Simulation summary

Crystal  Symmetry  Case  Functional  Remark  Isotropic ¹⁷⁷Hf hyperfine coupling a [MHz]  Axial ¹⁷⁷Hf hyperfine coupling b (A∥ = a + 2b) [MHz]
hafnium oxide (HfO₂)  #29  hafnium-site titanium (Ti_Hf), charge +1, spin 1/2, about C1 symmetry, nucleus: Hf with 7 O at 2.09 to 2.23 Å, 2.13 Å from the atom with the most spin  r2SCAN on HSE06 geometries  hardly checked against measurements for such a metal; a lower, rearranged state exists; the electron may be partly the host's own; the isotropic part lacks core polarization  -16.6  -0.47